Simulation summary

Task: estimate the r2SCAN-L result for a Ti_V center in vanadium tungsten tantalum carbide (VWTaC3) in P3m1, trigonal (sublattice concentration 1/4).
Answer: density of states within about 0.4 eV of the Fermi level 0.448 states/eV per atom

Task: estimate the v2-sregTM result for an In_Zn center in strontium silver zinc silicide (SrAgZnSi2) in I-4m2, tetragonal (sublattice concentration 1/5).
Answer: density of states within about 0.4 eV of the Fermi level 0.219 states/eV per atom

Task: estimate the vdW-DF3-opt2 result for vanadium substituting for Mo in CMo2Si in P-6m2, hexagonal (sublattice concentration 1/18).
Answer: density of states within about 0.4 eV of the Fermi level 0.541 states/eV per atom

Q: What does r2SCAN meta-GGA give for K substituting for Ba in Ba2AuAg3Sn4 in C222 (1 in 6)?
A: The density of states within about 0.4 eV of the Fermi level is 0.452 states/eV per atom.

Task: estimate the r2SCAN-L result for intermetallic Zr6PdIn in Pm-3, cubic.
Answer: density of states within about 0.4 eV of the Fermi level 1.081 states/eV per atom

Task: estimate the r2SCAN meta-GGA result for a Va_Sr× center in strontium disilicide in R-3m, rhombohedral (supercell of 24 atoms).
Answer: density of states within about 0.4 eV of the Fermi level 0.220 states/eV per atom

Q: What does v2-sregTM give for intermetallic Cr6Rh5Pt in Immm, orthorhombic (remark: doubtful)?
A: The density of states within about 0.4 eV of the Fermi level is 0.979 states/eV per atom and the spin polarisation near the Fermi level is 16.24 %.

Q: What does optB88-vdW give for a Pt_Pd center (next to 4 Mg and 8 Pd) in intermetallic MgCoPd6 in P4/mmm, tetragonal (sublattice concentration 1/24)?
A: The density of states within about 0.4 eV of the Fermi level is 1.106 states/eV per atom, the spin polarisation near the Fermi level is -35.12 %, the net spin moment of the cell is 11.55 μB and the largest spin moment on one atom is 1.948 μB.

Q: What does HSE06 hybrid DFT give for a Si_Au× center in palladium gold silicide (Pd2AuSi4) in R-3m, rhombohedral (supercell of 28 atoms)?
A: The density of states within about 0.4 eV of the Fermi level is 0.251 states/eV per atom.

Q: What does r2SCAN meta-GGA give for intermetallic Ta4NbW in P4/mmm, tetragonal?
A: The density of states within about 0.4 eV of the Fermi level is 1.101 states/eV per atom.

Task: estimate the r2SCAN meta-GGA result for Au3In3S3Se2Te in Cm, monoclinic (remark: doubtful: this method may have relaxed the cell to another structure than the given one).
Answer: density of states within about 0.4 eV of the Fermi level 0.220 states/eV per atom, shear modulus (Hill average) 8.51 GPa, Young's modulus (Hill average) 23.67 GPa and energy of mixing from AuInSTe and AuInSSe in the R3m structure -1.512 meV/atom

Q: What does DFT (PBEsol) give for intermetallic Pd2AgCu5 in I4/mmm, tetragonal?
A: The density of states within about 0.4 eV of the Fermi level is 0.354 states/eV per atom.

Q: What does HSE06 hybrid DFT give for a Hg_In center (site 3 of 4) in intermetallic PtIn5 in C2/m, monoclinic (sublattice concentration 1/20)?
A: The density of states within about 0.4 eV of the Fermi level is 0.230 states/eV per atom.

Task: estimate the DFT-LDA result for F substituting for O (site 2 of 3) in Sr3Cu2O5 in Immm (1 in 25).
Answer: density of states within about 0.4 eV of the Fermi level 0.201 states/eV per atom

Q: What does r2SCAN+rVV10 give for a Pt_Cu center in gold copper silicide (AuCuSi) in F-43m, cubic (sublattice concentration 1/8)?
A: The density of states within about 0.4 eV of the Fermi level is 0.355 states/eV per atom.

Q: What does DFT (PBEsol) give for an Os_Fe center in scandium iron silicide (ScFeSi) in P4/nmm, tetragonal (sublattice concentration 1/8)?
A: The density of states within about 0.4 eV of the Fermi level is 0.861 states/eV per atom.

Task: estimate the SOGGA11 result for Zn substituting for Pd (site 1 of 2) in Co3PtPd2 in P3m1 (12.5% Zn).
Answer: density of states within about 0.4 eV of the Fermi level 1.165 states/eV per atom, spin polarisation near the Fermi level -63.15 %, net spin moment of the cell 24.3 μB and largest spin moment on one atom 1.942 μB

Q: What does r2SCAN meta-GGA give for a Va_Ta× center (14-fold site) in intermetallic Ta8Cr in I4/mmm, tetragonal (supercell of 27 atoms)?
A: The density of states within about 0.4 eV of the Fermi level is 1.208 states/eV per atom.

Task: estimate the MS1 result for intermetallic BaMg3Ga2 in C2/m, monoclinic.
Answer: density of states within about 0.4 eV of the Fermi level 0.459 states/eV per atom

Q: What does HSE06 hybrid DFT give for a Va_Ge× center (site 4 of 11) in tin germanide (SnGe11) in Pm, monoclinic (supercell of 24 atoms) (remark: doubtful: a label or description may not fit the structure that was computed)?
A: The density of states within about 0.4 eV of the Fermi level is 0.127 states/eV per atom.

Q: What does HSE06 hybrid DFT give for Ge3La2Rh4Si in P-4m2, tetragonal?
A: The density of states within about 0.4 eV of the Fermi level is 0.456 states/eV per atom.

Task: estimate the r2SCAN meta-GGA result for PdNiPtSi2 in Pmc21.
Answer: density of states within about 0.4 eV of the Fermi level 0.172 states/eV per atom, shear modulus (Hill average) 41.04 GPa, Young's modulus (Hill average) 114.8 GPa, energy of mixing from PdNi2Si2 and PdPt2Si2 in the P4/mbm structure 21.16 meV/atom, Poisson's ratio (Hill average) 0.398 and longitudinal speed of sound in a polycrystal 4.816 km/s

Task: estimate the rev-vdW-DF2 result for Ti2SnS6 in P-31m.
Answer: density of states within about 0.4 eV of the Fermi level 0.229 states/eV per atom

Task: estimate the r2SCAN+SOC result for Al substituting for Ga in Sc2ZnGa in P4/mmm (1 in 8).
Answer: density of states within about 0.4 eV of the Fermi level 0.579 states/eV per atom

Q: What does rev-vdW-DF2 give for a Zr_Ga× center in intermetallic Zr4IrGa in P4/mcc, tetragonal (supercell of 24 atoms)?
A: The density of states within about 0.4 eV of the Fermi level is 1.163 states/eV per atom.

Task: estimate the r2SCAN meta-GGA result for a Mo_Nb center in CN4NbTa4 in P3m1, trigonal (sublattice concentration 1/4).
Answer: density of states within about 0.4 eV of the Fermi level 0.275 states/eV per atom

Q: What does r2SCAN meta-GGA give for a Pb_Al center in B2 AlIr (6.25% Pb-doped)?
A: The density of states within about 0.4 eV of the Fermi level is 0.491 states/eV per atom.

Task: estimate the rVV10 result for a Va_Se× center in Bi2CaCu2O4Se2 in I4/mmm, tetragonal (supercell of 33 atoms).
Answer: density of states within about 0.4 eV of the Fermi level 0.554 states/eV per atom

Q: What does r2SCAN meta-GGA give for intermetallic TiRuRhIn in F-43m, cubic?
A: The density of states within about 0.4 eV of the Fermi level is 0.233 states/eV per atom.

Task: estimate the DFT (PBEsol) result for intermetallic La5AuSn2 in Pbam, orthorhombic.
Answer: density of states within about 0.4 eV of the Fermi level 1.035 states/eV per atom, shear modulus (Hill average) 22.68 GPa, Young's modulus (Hill average) 59.26 GPa and Poisson's ratio (Hill average) 0.306

Task: estimate the DFT (PBEsol) result for Co substituting for Fe in V2MoFe in P4/mmm (1 in 8).
Answer: density of states within about 0.4 eV of the Fermi level 0.871 states/eV per atom, spin polarisation near the Fermi level 5.94 %, net spin moment of the cell 1.261 μB and largest spin moment on one atom 0.872 μB

Q: What does r2SCAN meta-GGA give for P substituting for N (next to 4 Ti and 2 W) in Ti2W2N3 in I4/mmm (1 in 15)?
A: The density of states within about 0.4 eV of the Fermi level is 0.367 states/eV per atom.